Computed values

SiO2(101) (α-cristobalite, 4.9 single silanols/nm²), band of the bend of OH bonded to Hf (mixed with the Hf-O stretch of OH bonded to Hf; torsion of OH bonded to Si; the lower in wavenumber of 2 such; one mode per cell) at the reacting site before the step O-HfCl(OH)2* + H2O → O-Hf(OH)3* + HCl (earlier: HfCl4 binds at O-H and loses Cl as HCl, then H2O replaces the grafted group's Cl with OH, releasing HCl (twice)), cell area 1.6 nm² by r²SCAN+rVV10 (remark: not checked against measurements) -> out-of-plane IR intensity per cell 0.3 km/mol
(0001) surface of β-Si3N4 bearing 6.0 NH2 and 6.0 NH per square nanometer, band of the twist of NH2 bonded to Hf and Si (mixed with the rock of NH2 bonded to Hf and Si; Si-N stretch of NH2 bonded to Si; the 2nd highest in wavenumber of 3 such; one mode per cell) at the reacting site after the step N-H* + HfBr4 → N-HfBr3* + HBr, cell area 1.5 nm² by r²SCAN+rVV10 (remark: not checked against measurements; the product may have lower forms) -> out-of-plane IR intensity per cell 8.8 km/mol
hydroxylated monoclinic HfO2(001) (bridging OH density 7.6 nm⁻²), band of the bend of OH bonded to two Hf (the lower in wavenumber of 2 such; 3 modes per cell) at the reacting site before the step O-H* + O-MoO2Cl* → (O)2MoO2* + HCl (earlier: MoO2Cl2 binds at O-H and loses Cl as HCl), cell area 1.1 nm² by PBEsol (remark: not checked against measurements; rough, from few k-points) -> infrared intensity per cell, sum of the two in-plane polarizations 800 km/mol
O/Mo(110) (2×1), 0.5 ML in threefold hollow sites, band of the symmetric Si-C stretch of CH3 bonded to Si (one mode per cell) at the reacting site after the step SiMe3(NMe2) → SiMe3* + NMe2*, cell area 1.1 nm² by rev-vdW-DF2 (remark: not checked against measurements; the product may have lower forms) -> out-of-plane IR intensity per cell 0.3 km/mol
otherwise H-passivated Si(001)-(2×1) surface, band of the Si-Ge stretch of GeH3 bonded to Si (mixed with the motion of the slab's own bonds; 2 modes per cell) at the reacting site after the step Ge2H6(g) → GeH3* + GeH3* (at the two atoms of one dimer (bare Si and bare Si)), cell area 2.4 nm² by r²SCAN+rVV10 (remark: not checked against measurements; the product may have lower forms; less sure, as it couples to atoms that were held) -> out-of-plane IR intensity per cell 0.0 km/mol
hydroxylated α-Al2O3(0001) with a bridging OH density of 15.3 nm⁻², band of the O-H stretch of OH bonded to two Al (the lower in wavenumber of 2 such; one mode per cell) at the reacting site before the step O-H* + RuCp2 → O-Ru(C5H5)* + CpH, cell area 1.4 nm² by r²SCAN+rVV10 (remark: not checked against measurements) -> out-of-plane IR intensity per cell 7.3 km/mol
amorphous InGaZnO4 with a surface OH density of 6.9 nm⁻², band of the symmetric C-H stretch of CH3 bonded to Si (2 modes per cell) at the reacting site before the step O-H* + O-SiMe2(NMe2)* → (O)2SiMe2* + HNMe2 (earlier: SiMe2(NMe2)2 binds at O-H and loses NMe2 as HNMe2), cell area 1.2 nm² by rev-vdW-DF2 (remark: not checked against measurements; one small patch, and a learned potential made the glass) -> out-of-plane IR intensity per cell 2.1 km/mol
4H-SiC(0001), with one OH on each top Si atom, band of the Si-O stretch of O bonded to Hf and Si (mixed with the Si-O stretch of OH bonded to Si; one mode per cell) at the reacting site after the step O-H* + HfCl4 → O-HfCl3* + HCl, 1.0 nm² cell by r²SCAN+rVV10 (remark: not checked against measurements; an idealized termination; the product may have lower forms) -> out-of-plane IR intensity per cell 320 km/mol
GaN(10-10) (bare), band of the rock of CH3 bonded to N (mixed with the antisymmetric N-C stretch of CH3 bonded to N; the 2nd highest in wavenumber of 3 such; 10 modes per cell) at the reacting site after the step Hf(NMe2)4 → Hf(NMe2)3* + NMe2*, cell area 1.0 nm² by PBEsol (remark: not checked against measurements; the product may have lower forms; rough, from few k-points) -> infrared intensity per cell, sum of the two in-plane polarizations 130 km/mol
Ru(0001) with 0.25 ML of O in hcp hollows, (2×2), band of the C-H stretch of CH3 bonded to N (the highest in wavenumber of 4 such; one mode per cell) at the reacting site after the step Hf(NMe2)4 → Hf(NMe2)3* + NMe2*, cell area 1.0 nm² by r²SCAN+rVV10 (remark: not checked against measurements; the product may have lower forms) -> out-of-plane IR intensity per cell 0.0 km/mol
bare (0001)-oriented Co, band of the C-H stretch of CH bonded to two C (2 modes per cell) at the reacting site after the step aniline → NHPh* + H* (aniline dissociates at a bond to H), cell area 0.8 nm² by PBEsol (remark: not checked against measurements; the product may have lower forms) -> out-of-plane IR intensity per cell 0.0 km/mol
bare (111)-oriented Al, band of the Al-Cl stretch of Cl bonded to Al and Mo (3 modes per cell) at the reacting site after the step MoOCl4 → MoOCl3* + Cl*, cell area 1.1 nm² by rev-vdW-DF2 (remark: not checked against measurements; the product may have lower forms) -> out-of-plane IR intensity per cell 11 km/mol
H-saturated Ge(100)-2×1 (two H per dimer, one on each Ge), band of the antisymmetric N-C stretch of CH3 bonded to N (3 modes per cell) at the reacting site after the step Ge-H* + Hf(NMe2)4 → Ge-Hf(NMe2)3* + HNMe2, cell area 1.3 nm² by rev-vdW-DF2 (remark: not checked against measurements; the product may have lower forms) -> out-of-plane IR intensity per cell 18 km/mol